DFT results

unsupported 8-cation-layer (101) slab cleaved from ferroelectric o-ZrO<sub>2</sub> (Pca21), polar c axis, F⁻ adsorption on the positive face and F-for-O substitution on the negative face, 2 of each per 37 Å² surface cell by LDA on r2SCAN+rVV10 geometries (remark: not checked against measurements; includes the effect of the field from its faces' net charge; the bare film is only metastable) => energy change from the bare film (per pair of charges put on the faces, taking up HF and giving off H2O, negative if favorable) -3.096 eV
free-standing Hf<sub>0.5</sub>Zr<sub>0.5</sub>O<sub>2</sub> slab (parent phase: antipolar orthorhombic Pbca, orientation: (100), cation layers: 6), indexed with a = 10.0 Å, b = 5.2 Å, c = 5.1 Å, alternating Hf/Zr layers, coverage of 1 H<sub>2</sub>O per 27 Å² surface cell on each side by LDA on r2SCAN+rVV10 geometries (remark: the same calculation in r2SCAN+rVV10 missed its lab check; the bare film is only metastable) => energy change from the bare film (per H2O taken up, negative if favorable) -2.227 eV
unsupported 8-cation-layer (011) slab cleaved from ferroelectric o-HfO<sub>2</sub> (Pca21), polar axis along c, 1 O per surface replaced by 2 F each, per 37 Å² cell by r2SCAN on r2SCAN+rVV10 geometries (remark: not checked against measurements; includes the effect of the field from its faces' net charge; the bare film is only metastable; it may have no barrier to the lower form; only metastable) => energy change from the bare film (per O replaced by 2 F, taking up HF and giving off H2O, negative if favorable) -3.064 eV